trimethylgallium (TMG) on pristine ZrN(100), molecularly adsorbed at 0.73 per nm² by r2SCAN+rVV10 => shortest bond from adsorbate C to surface Zr 2.71 Å, shortest bond from adsorbate Ga to surface N 2.04 Å, largest change in Ga-C bond length on adsorption 0.083 Å, largest change in C-H bond length on adsorption 0.011 Å